Calculated properties

Task: estimate the B3LYP-D4/C-PCM result for the first transition state in the aqueous cleavage of the Si-O bond of Si(OSiH3)F2-OSiH3 (a cluster model of SiO2) by OH⁻ (1 further explicit water, etchant at 1 mol/L, associative path; at this point: Si-O forms and H transfer).
Answer: Si–O(leaving group) distance 1.602 Å, imaginary frequency (absolute value) 82 cm⁻¹, interatomic distance r(Si-O) for the developing bond 2.678 Å and entering group–reaction centre–leaving group angle 78 deg

Task: estimate the B3LYP-D4/C-PCM result for IM3 in the aqueous-phase reaction of H₂F₃⁻ with the Si-O bond of Si(OH)F₂-OSi(OH)₃ (SiO₂ cluster model) (3 further explicit waters, etchant at 1 mol/L, associative path; at this point: adduct).
Answer: Si–O(leaving group) distance 1.723 Å

Q: What does B3LYP-D4/C-PCM give for the first transition state in the aqueous cleavage of the Si-O bond of SiF3-OAl(OH)2(H2O) (a cluster model of a silicate of Al) by HF with H3O⁺ (3 further explicit waters, etchant at 1 mol/L, its parts already together, associative path; at this point: Si-F forms)?
A: The Si–O(leaving group) distance is 1.570 Å, the imaginary frequency (absolute value) is 190 cm⁻¹, the interatomic distance r(Si-F) for the developing bond is 2.258 Å and the entering group–reaction centre–leaving group angle is 86 deg.

Q: What does B3LYP-D4/C-PCM give for the fourth transition state in the aqueous cleavage of the Si-O bond of SiF₃-OSi(OH)₃ (a cluster model of SiO₂) by HF₂⁻ (2 further explicit waters, etchant at 1 mol/L, associative path; at this point: Si-O breaks)?
A: The Si–O(leaving group) distance is 3.069 Å and the imaginary frequency (absolute value) is 55 cm⁻¹.

Task: estimate the B3LYP-D4/C-PCM result for the third transition state in the aqueous cleavage of the Si-O bond of Si(OSiH3)(OH)F-OSiH3 (a cluster model of SiO2) by two HF (3 further explicit waters, etchant at 1 mol/L, its parts already together, associative path; at this point: Si-O breaks).
Answer: Si–O(leaving group) distance 2.265 Å and imaginary frequency (absolute value) 156 cm⁻¹

Q: What does B3LYP-D4/C-PCM give for the third transition state in the aqueous cleavage of the Si-O bond of Si(OH)F2-OH by H2F3⁻ (3 further explicit waters, etchant at 1 mol/L, associative path; at this point: Si-O breaks)?
A: The Si–O(leaving group) distance is 3.059 Å and the imaginary frequency (absolute value) is 35 cm⁻¹.

Q: What does B3LYP-D4/C-PCM give for the first transition state in the aqueous cleavage of the Si-O bond of SiH2(GeH3)-OH (a cluster model of SiGe) by water (3 further explicit waters, in pure water, associative path; at this point: Si-O forms and 2 H transfers)?
A: The Si–O(leaving group) distance is 1.832 Å, the imaginary frequency (absolute value) is 383 cm⁻¹, the interatomic distance r(Si-O) for the developing bond is 1.863 Å and the entering group–reaction centre–leaving group angle is 169 deg.

Q: What does B3LYP-D4/C-PCM give for the second transition state in the aqueous cleavage of the Si-O bond of Si(OH)3-OAl(OH)3⁻ (a cluster model of a silicate of Al) by acid hydrolysis with H3O⁺ (3 further explicit waters, etchant at 1 mol/L, associative path; at this point: Si-O breaks and 2 H transfers)?
A: The Si–O(leaving group) distance is 1.984 Å and the imaginary frequency (absolute value) is 242 cm⁻¹.

Q: What does B3LYP-D4/C-PCM give for the fourth transition state in the aqueous cleavage of the Si-O bond of SiF3-OSn(OH)3 (a cluster model of a silicate of Sn) by water (helped by H3PO4) (3 further explicit waters, etchant at 1 mol/L, associative path; at this point: Si-O breaks)?
A: The Si–O(leaving group) distance is 2.265 Å and the imaginary frequency (absolute value) is 72 cm⁻¹.